Computed values

[HISS] near-interface V_Si in a SiO₂/Si₀.₇₅Ge₀.₂₅(001) stack (Si₀.₇₅Ge₀.₂₅ strained to Si), depth 2.0 Å in Si₀.₇₅Ge₀.₂₅ from interface 2, 4 Si nearest neighbours (remark: one site in one model; one charge is only metastable; a nearby site is lower; a lower state of another sort isn't counted; the defect moves or rebonds away from this site; includes a wider rearrangement of the stack; the carrier is trapped on other atoms nearby; not converged with the cell's size; the same calculation in HSE06 missed its lab check): energy of the +1/0 transition level relative to the valence-band edge of Si₀.₇₅Ge₀.₂₅ = -1.24 eV
[TASK] In on Si's site near the interface of HfO2/SiO2 on Si0.75Ge0.25(001) strained to Si, depth 3.0 Å in Si₀.₇₅Ge₀.₂₅ from interface 1, upper Si₀.₇₅Ge₀.₂₅(001)/SiO₂ interface (remark: one site in one model; the same calculation in HSE06 missed its lab check): energy of the 0/-1 transition level relative to the valence-band edge of Si₀.₇₅Ge₀.₂₅ = 0.09 eV